Computed values

According to DFT (r2SCAN), Na2Cu2MnSe4 (C2/m) has a Cu magnetic moment of -0.08 Bohr magnetons and a Mn magnetic moment of 4.01 Bohr magnetons.
According to r2SCAN+rVV10, AgBiO<sub>2</sub> (silver bismuth oxide) (P2<sub>1</sub>/m) has an average partial charge on silver by Bader partitioning of 0.49 e, an average partial charge on bismuth by Bader partitioning of 1.88 e and an average partial charge on oxygen by Bader partitioning of -1.19 e.
According to DFT (r2SCAN), RbNa<sub>2</sub>AgO<sub>2</sub> (rubidium sodium silver oxide) (Pnnm) has an electric field gradient V<sub>zz</sub> at Rb of 9.23 ×10²¹ V/m², a η of the EFG at Rb of 0.37, an abs(C<sub>Q</sub>) for Rb of 29.8 MHz, a frequency of the uppermost Rb NQR line of 15.2 MHz, an electric field gradient V<sub>zz</sub> at Na of 2.93 ×10²¹ V/m² and a η of the EFG at Na of 0.12.
At the DFT (r2SCAN) level, Ba<sub>3</sub>ScB<sub>9</sub>O<sub>18</sub> (P6<sub>3</sub>/m) shows a K/G of 1.78, a longitudinal elastic wave velocity (v<sub>l</sub>) of 5.30 km/s, a transverse sound velocity of 3.01 km/s, a v<sub>m</sub> of 3.34 km/s, a Debye temperature of 438 K and a κ<sub>L</sub>,min of 1.2 W/(m·K).